Calculated properties

Calculations on the gas-phase ion-pair formation e⁻ + GaMe(OSiMe3) → GaMe⁺ + OSiMe3⁻ + e⁻ with B2GP-PLYP-D3(BJ)//ωB97X-D3(BJ) (remark: not checked against measurements) yield a thermochemical threshold energy at 0 K of 8.04 eV.
Calculations on the gas-phase ion-pair formation e⁻ + MoCp(allyl)(CO)2 → MoCp(allyl)(CO)⁻ + CO⁺ + e⁻ with r²SCAN-D4//ωB97X-D3(BJ) (remark: not checked against measurements) yield a thermochemical threshold energy at 0 K of 14.76 eV.
Calculations on the gas-phase dissociative electron attachment e⁻ + InMe2 → InMe⁻ + CH3 with CCSD(T)//ωB97X-D3(BJ) (remark: not checked against measurements) yield a thermochemical threshold energy at 0 K of 0.87 eV.
With ωB97M-V//ωB97X-D3(BJ), we obtain for the electron-induced dipolar dissociation of gaseous GaH2I into H⁻ and GaHI⁺ (remark: not checked against measurements) a thermochemical threshold energy at 0 K of 9.66 eV.
Calculations on the gas-phase dissociative ionization e⁻ + RhCl2(OH) → RhCl2 + OH⁺ + 2 e⁻ with ωB97M-V//ωB97X-D3(BJ) (remark: not checked against measurements; a ground state's spin is unsure) yield a thermochemical threshold energy at 0 K of 15.07 eV.
Calculations on the gas-phase ion-pair formation e⁻ + SeCl(NHMe) → SeCl⁻ + NHMe⁺ (rearranged) + e⁻ with B2GP-PLYP-D3(BJ)//ωB97X-D3(BJ) (remark: not checked against measurements) yield a thermochemical threshold energy at 0 K of 6.06 eV.
Calculations on the SbBr3 + O⁺ + 2e⁻ channel in the electron ionization of gas-phase SbOBr3 with r²SCAN-D4//ωB97X-D3(BJ) (remark: not checked against measurements) yield a thermochemical threshold energy at 0 K of 16.18 eV.
Calculations on the gas-phase dissociative ionization e⁻ + BF3(PMe3) → BF3 + PMe3⁺ + 2 e⁻ with r²SCAN-D4//ωB97X-D3(BJ) (remark: not checked against measurements) yield a thermochemical threshold energy at 0 K of 8.28 eV.
With B2GP-PLYP-D3(BJ)//ωB97X-D3(BJ), we obtain for the gas-phase ion-pair formation e⁻ + ZrH2Cl → ZrH2⁺ + Cl⁻ + e⁻ (remark: not checked against measurements; a structure keeps a stray imaginary mode) a thermochemical threshold energy at 0 K of 8.84 eV.
With B2GP-PLYP-D3(BJ)//ωB97X-D3(BJ), we obtain for the gas-phase dissociative electron attachment e⁻ + Ir(acac)(CO) → Ir(CO)⁻ + acac (acac: acetylacetonato) (remark: not checked against measurements) a thermochemical threshold energy at 0 K of 2.22 eV.
With B2GP-PLYP-D3(BJ)//ωB97X-D3(BJ), we obtain for the LaCl2 + Cl⁺ + 2e⁻ channel in the electron ionization of gas-phase LaCl3 (remark: not checked against measurements) a thermochemical threshold energy at 0 K of 18.12 eV.
Calculations on the gas-phase dissociative electron attachment e⁻ + SeH(SH) → Se(SH) + H⁻ with B2GP-PLYP-D3(BJ)//ωB97X-D3(BJ) (remark: not checked against measurements) yield a thermochemical threshold energy at 0 K of 2.24 eV.
With CCSD(T)//ωB97X-D3(BJ), we obtain for dissociative electron capture by gaseous Ni(CO)3 to form the Ni(CO)2⁻ anion and neutral CO (remark: not checked against measurements; spin-contaminated) a thermochemical threshold energy at 0 K of 1.06 eV.
With CCSD(T)//ωB97X-D3(BJ), we obtain for the InCl(NH2) + Cl⁺ + 2e⁻ channel in the electron ionization of gas-phase InCl2(NH2) (remark: not checked against measurements) a thermochemical threshold energy at 0 K of 16.76 eV.
Calculations on the AlCl + Cl⁺ + 2e⁻ channel in the electron ionization of gas-phase AlCl2 with r²SCAN-D4//ωB97X-D3(BJ) (remark: not checked against measurements) yield a thermochemical threshold energy at 0 K of 16.36 eV.
Calculations on the gas-phase dissociative ionization e⁻ + SiH3(OCH2CF3) → SiH2(OCH2CF3)⁺ (rearranged) + H + 2 e⁻ with ωB97M-V//ωB97X-D3(BJ) (remark: not checked against measurements) yield a thermochemical threshold energy at 0 K of 10.33 eV.
Calculations on the gas-phase dissociative ionization e⁻ + SiCl2(NHMe2) → SiCl2⁺ + HNMe2 + 2 e⁻ with r²SCAN-D4//ωB97X-D3(BJ) (remark: not checked against measurements) yield a thermochemical threshold energy at 0 K of 10.55 eV.
Calculations on the gas-phase dissociative electron attachment e⁻ + TaCl5(C2H4) → TaCl4(C2H4) + Cl⁻ with r²SCAN-D4//ωB97X-D3(BJ) (remark: not checked against measurements) yield a thermochemical threshold energy at 0 K of -0.09 eV.
Calculations on the gas-phase dissociative electron attachment e⁻ + SiFCl2 → SiFCl + Cl⁻ with ωB97M-V//ωB97X-D3(BJ) (remark: not checked against measurements) yield a thermochemical threshold energy at 0 K of -0.98 eV.
With CCSD(T)//ωB97X-D3(BJ), we obtain for the reaction IrBr2(g) + e⁻ → IrBr(g) + Br⁻(g) (remark: not checked against measurements) a thermochemical threshold energy at 0 K of 0.15 eV.
Calculations on the gas-phase dissociative ionization e⁻ + TaO(OMe)3 → Ta(OMe)3⁺ + O + 2 e⁻ with r²SCAN-D4//ωB97X-D3(BJ) (remark: not checked against measurements) yield a thermochemical threshold energy at 0 K of 13.67 eV.
With B2GP-PLYP-D3(BJ)//ωB97X-D3(BJ), we obtain for the gas-phase ion-pair formation e⁻ + Ge(OMe)3 → Ge(OMe)2⁻ + OCH3⁺ (rearranged) + e⁻ (remark: not checked against measurements) a thermochemical threshold energy at 0 K of 8.52 eV.
Calculations on the gas-phase dissociative ionization e⁻ + TaCl5(C2H4) → TaCl5⁺ + C2H4 + 2 e⁻ with PBE0-D3(BJ)//ωB97X-D3(BJ) (remark: not checked against measurements) yield a thermochemical threshold energy at 0 K of 10.43 eV.
Calculations on the ionizing electron–Y(SiH3)3 collision in the gas phase that yields the Y(SiH3)2 cation, a neutral SiH3 fragment and 2 free electrons with r²SCAN-D4//ωB97X-D3(BJ) (remark: not checked against measurements; a ground state's spin is unsure) yield a thermochemical threshold energy at 0 K of 8.50 eV.